{"compound": "PtRu2", "space_group": "I4/mmm", "method": "DFT (PBEsol)", "ρ(300 K) [μΩ-cm]": 7.7}
{"compound": "RuLiZn2", "space_group": "P4/mmm", "method": "DFT (r2SCAN)", "ρ(300 K) [μΩ-cm]": 7.0}
{"compound": "Ge2IrNiPd2", "space_group": "P-4m2", "method": "DFT (r2SCAN)", "ρ(300 K) [μΩ-cm]": 20.6}
{"compound": "Al2InZr", "space_group": "I-4m2", "method": "DFT (r2SCAN)", "ρ(300 K) [μΩ-cm]": 11.2}
{"compound": "NScSnZr", "space_group": "P-3m1", "method": "DFT (r2SCAN)", "ρ(300 K) [μΩ-cm]": 21.7}
{"compound": "AsGa2N", "space_group": "P3m1", "system": "+1% equibiaxial strain in (0001), other strain components zero", "method": "DFT (r2SCAN)", "ρ(300 K) [μΩ-cm]": 50.1}
{"compound": "WNb3C3", "space_group": "R3m", "method": "DFT (PBEsol)", "ρ(300 K) [μΩ-cm]": 35.5}
{"compound": "LaNi2Ga", "space_group": "P63/mmc", "method": "DFT (r2SCAN)", "ρ(300 K) [μΩ-cm]": 29.9}
{"compound": "HfIr2Sc2", "space_group": "P-3m1", "method": "DFT (r2SCAN)", "ρ(300 K) [μΩ-cm]": 15.9}
{"compound": "ordered Ba0.5Sr0.5CuGa", "space_group": "P-3m1", "method": "DFT (PBEsol)", "ρ(300 K) [μΩ-cm]": 37.5}
{"compound": "ordered ScTe0.5S0.5", "space_group": "P63/mmc", "system": "(0001) in-plane biaxial strain of -3.6%", "method": "DFT (r2SCAN)", "ρ(300 K) [μΩ-cm]": 23.2}
{"compound": "SrZnCuGe2", "space_group": "I-4m2", "method": "DFT (PBEsol)", "ρ(300 K) [μΩ-cm]": 16.5}
{"compound": "Rh3Zn", "space_group": "P63/mmc", "method": "DFT (PBEsol)", "ρ(300 K) [μΩ-cm]": 35.4}
{"compound": "Rh2IrAl3", "space_group": "P4/mmm", "method": "DFT (r2SCAN)", "ρ(300 K) [μΩ-cm]": 4.9}
{"compound": "YCo2B2", "space_group": "Fddd", "method": "DFT (r2SCAN)", "ρ(300 K) [μΩ-cm]": 35.3}
{"compound": "Ni3ZnAl2", "space_group": "P4/mmm", "method": "DFT (r2SCAN)", "ρ(300 K) [μΩ-cm]": 7.2}